Si dangling bond back-bonded to three N atoms near the interface of Si$_3$N$_4$ on the polar faces of GaN, interface 2 between GaN (N face, (000-1)) and amorphous Si$_3$N$_4$, 1.0 Å into the Si$_3$N$_4$; TASK (remark: one site in one model; shallow levels aren't counted); stable charge with the Fermi level at the VBM of GaN: 1 e; stable charge with the Fermi level at the CBM of GaN: -1 e
bare bixbyite In2O3(111), reaction In* + 3 HCl(g) + NH3(g) → In vacancy holding 3 H + InCl3(NH3)(g) at a top In atom (originally bonded to 5 O), 1.78 nm² cell; HSE06-D3(BJ)//r²SCAN+rVV10 (remark: not checked against measurements; the last uptake includes an O atom's return to its site); overall reaction energy per atom removed: -2.74 eV
O$_2$_i molecule in a-In-Ga-Zn-O at an In:Ga:Zn atomic ratio of 10:1:1, mean over sites beside voids; HISS (remark: a learned potential made the glass; not checked against measurements, and a related check on crystals missed); effective correlation energy U: 0.16 eV
β-Si$_3$N$_4$(0001) with a mixed termination of 6.0 NH$_2$ nm⁻² and 6.0 NH nm⁻², etch step (*N)2(*NH)Si(OH) + H2O(g) → (*N)2Si(OH)2···*NH2 (H2O adding across the Si-N back bond (to *NH)), 1.50 nm² supercell; r²SCAN+rVV10; Si-O distance at the transition state (a bond that the reaction forms): 2.24 Å; N-H distance at the transition state (a bond that the reaction forms): 1.08 Å; O-H distance at the transition state (a bond that the reaction breaks): 1.46 Å; lower bound on the transition state's imaginary frequency: 314 cm-1
surface decomposition of SiH$_3$Br* to SiH$_3$* + Br* on the Si termination of Mo$_5$Si$_3$(110); harmonic transition-state theory on r²SCAN+rVV10//rev-vdW-DF2 (remark: the same calculation in rev-vdW-DF2 missed its lab check on barriers; the barrier may be too low, as DFT didn't follow the whole path; it probably has a faster way to split); log10 of the forward rate constant in s⁻¹ (200 °C): 5.5; log10 of the forward rate constant in s⁻¹ (300 °C): 6.8; log10 of the forward rate constant in s⁻¹ (400 °C): 7.6; log10 of the backward rate constant in s⁻¹ (300 °C, per site at unit coverages): -1.8; log10 of the reaction probability per collision from the gas (300 °C): 0.0
Zr$_3$Al$_2$ in P4$_2$/mnm, tetragonal, r2SCAN-optimized geometry; DFT-r2SCAN; product ρλ of resistivity and mean free path (constant mean free path, along a): 23.6 ×10⁻¹⁶ Ω m²; product ρλ of resistivity and mean free path (constant mean free path, along c): 10.7 ×10⁻¹⁶ Ω m²; product ρλ of resistivity and mean free path (constant mean free path, from the conductivity's mean over directions): 16.9 ×10⁻¹⁶ Ω m²
amorphous oxide with a metal composition of In:Ga:Zn = 5:1:3, Zn atom (bonded to 4 O; 3.71 Å from the defect) at an O vacancy holding one H (charge +1; as H on metal; the missing O was bonded to 3 In and 1 Zn; nearest metals Zn at 1.8 Å, In at 2.2 Å, In at 2.3 Å, In at 2.5 Å and In at 3.6 Å); LAK on r²SCAN geometries (remark: such values missed their lab check; a learned potential made the glass); quadrupole coupling C_Q of ⁶⁷Zn: 18.6 MHz
OSG (SiCOH) with two methyl groups per three Si atoms (modeled as Si$_{27}$C$_{18}$O$_{45}$H$_{54}$), reaction Si-O + HBr → Si-Br + H-O of one molecule with one Si-O bond, lowest obtained in a survey of bonds of the same type; r²SCAN+rVV10 (remark: this method missed its lab check on reaction energies; the glass is a bond-switching model); reaction energy (from the free gas and the empty glass, negative if favourable): -0.20 eV